We ran DFT (PBEsol) on Ge5SSe2Te2 (R3m) (remark: without LO-TO splitting) and found that its top optical phonon is 216 cm-1.
When Cs2TiF4Cl2 (C2/m) (under biaxial strain of +1.6% in the (001) plane, other dimensions fixed) is calculated with DFT (PBEsol), the mean distance to the nearest neighbour is 2.249 Å, the shortest distance from F to its first shell of neighbours is 1.856 Å and the longest distance from F to its first shell of neighbours is 1.856 Å.